formula; symmetry; theory; E_vac − EF [eV]
(11-23)-oriented S6 Sc2 Ta1 surface; P-31m; r²SCAN+D4; 6.4